Calculated properties

## AlPS$_2$Se$_2$ (C2)
PET-OMat-S+D3(BJ) (machine-learned potential) results
formation energy per atom: -0.5 eV/atom

## Cu$_2$HgPbTe$_4$ (I$\bar{4}$2m)
r²SCAN+SOC results
remark: doubtful: it includes the strain energy of another functional's geometry
formation energy per atom: -0.2 eV/atom

## Li6OTe2 (P-3m1)
DFT-r2SCAN results
formation energy per atom: -1.4 eV/atom

## Sn2TeS6 (P-31m)
SCAN results
remark: doubtful: it includes the strain energy of another functional's geometry
formation energy per atom: -0.3 eV/atom

## HfRuIrIn (F$\bar{4}$3m)
RPA@r²SCAN results
formation energy per atom: -0.7 eV/atom

## YSbO$_4$ (I4$_1$/amd)
SOGGA results
remark: doubtful: it includes the strain energy of another functional's geometry
formation energy per atom: -2.3 eV/atom

## Sb$_2$S$_2$Te (C2/m)
TM results
remark: doubtful: it includes the strain energy of another functional's geometry
formation energy per atom: -0.2 eV/atom

## Al$_2$In$_2$N$_2$PAs (Cm)
DFT-r2SCAN results
formation energy per atom: -0.4 eV/atom

## ordered W$_{1.5}$Mo$_{1.5}$Al (Pmm2)
DFT-r2SCAN results
formation energy per atom: -0.2 eV/atom

## YPt2Al3 (P6/mmm)
DFT-HSE06 results
formation energy per atom: -1.2 eV/atom

## Zr$_2$V$_3$Ir (R$\bar{3}$m)
rev-vdW-DF2 results
remark: doubtful: it includes the strain energy of another functional's geometry
formation energy per atom: -0.4 eV/atom

## AuAgIn4 (P4/mmm)
WC results
formation energy per atom: -0.2 eV/atom

## MgZn$_2$S$_3$ (P6$_3$mc)
optB88-vdW results
remark: doubtful: it includes the strain energy of another functional's geometry
formation energy per atom: -1.2 eV/atom

## W2Ta2C3 (C2/m)
DFT-PBEsol results
formation energy per atom: -0.4 eV/atom

## NaMgAs (P4/nmm)
DFT (LDA) results
remark: doubtful: it includes the strain energy of another functional's geometry
formation energy per atom: -0.6 eV/atom

## NiCu$_3$Ag (Cm)
DFT (LDA) results
remark: doubtful: it includes the strain energy of another functional's geometry
formation energy per atom: 0.1 eV/atom